Computed values

| Compound | Symmetry | Case | Theory | Remark | Result | measured |
|---|---|---|---|---|---|---|
| Si | - | Al_i center | DD-RSH-CAM | further charges may be stable | (+/0) CTL above the VBM 1.06 eV; (+/0) CTL below the CBM 0.03 eV | Si (Fd-3m): defect level above the valence band 0.17 eV (for Al, donor, interstitial, after irradiation) |
| Bi2WO4(TeO3)2 | C2/c | Bi vacancy | DFT-HSE06 | further charges may be stable | (+/−) CTL above the VBM 1.05 eV | - |
| CdInAsS | R3m | S vacancy | DD-RSH-CAM | - | (2+/0) CTL above the VBM 0.49 eV; (2+/0) CTL below the CBM 0.60 eV | - |
| CaGa2Se4 | I422 | V_Ga center | DFT-HSE06 | - | (−/2−) CTL above the VBM 1.50 eV; (−/2−) CTL below the CBM 1.12 eV | - |
| TiSn9O20 | C2/m | V_Ti center | r²SCAN with HSE06 band edges | - | (3+/+) CTL above the VBM 0.98 eV; (3+/+) CTL below the CBM 2.29 eV | - |
| Ba2NH | R-3m | La_Ba center | r²SCAN with HSE06 band edges | further charges may be stable | (+/0) CTL above the VBM 1.98 eV | - |
| SrAu2O4 | I41/a | interstitial Sr | r²SCAN with HSE06 band edges | further charges may be stable | (2+/0) CTL above the VBM 1.59 eV; (2+/0) CTL below the CBM 1.67 eV | - |
| wurtzstannite Cu2CdGeS4 | - | Cr_Cu center | DD-RSH-CAM | - | (+/0) CTL above the VBM 1.61 eV | - |
| Cu2CdGeTeSe3 | Cm | Sb_Ge center | DFT-HSE06 | - | (+/0) CTL above the VBM 0.62 eV; (+/0) CTL below the CBM 0.18 eV | - |
| beta-In2S3 | - | Fe_In center, Wyckoff position 16h (0, 0.02, 0.67) | DFT-HSE06 | - | (0/−) CTL above the VBM 1.19 eV; (0/−) CTL below the CBM 0.67 eV | - |
| YSc3Se6 | P2_1/m | Mn_Sc center, reduced coordinates (0.71, 0.25, 0.98), position 2e | r²SCAN with HSE06 band edges | - | (0/−) CTL above the VBM 0.54 eV; (0/−) CTL below the CBM 0.63 eV | - |
| ternary skutterudite Ge3Ir2S3 | - | O_S center, Wyckoff site 18f, x = 0.03, y = 0.19, z = 0.83 | DFT-HSE06 | - | (0/−) CTL above the VBM 1.34 eV; (0/−) CTL below the CBM 0.25 eV; (−/2−) CTL above the VBM 1.45 eV; (−/2−) CTL below the CBM 0.15 eV | - |
| Tl2HfSe3 | P2_1/m | Tl_i center | DFT-HSE06 | further charges may be stable | (+/−) CTL above the VBM 0.82 eV; (+/−) CTL below the CBM 0.20 eV | - |
| Ba2Si3O8 | P2_1/c | V_O center, reduced coordinates (0.23, 0.23, 0.48), position 4e | DFT-HSE06 | further charges may be stable | (2+/0) CTL above the VBM 3.16 eV; (2+/0) CTL below the CBM 3.14 eV | - |
| B6As | R-3m | Ge on As's site | DFT-HSE06 | - | (0/−) CTL above the VBM 0.62 eV; (0/−) CTL below the CBM 2.79 eV | - |
| AgBiS2 | R-3m | V_S center | DFT-HSE06 | further charges may be stable | (2+/0) CTL above the VBM 0.61 eV; (2+/0) CTL below the CBM 0.49 eV | - |